Computed values

crystal; symmetry; theory; result
InAlS2; C2/m; r2SCAN+rVV10; "In-projected mean phonon frequency 82 1/cm; Al-projected mean phonon frequency 338 1/cm; S-projected mean phonon frequency 249 1/cm"
6H-perovskite Ba3CaRu2O9; -; HSE06; "ε_inf 4.62; refractive index (RI) 2.15; Δn 0.140; reflectance R (hν < Eg) 0.133; high-frequency polarizability α∞ 28.8 Å³ per formula unit"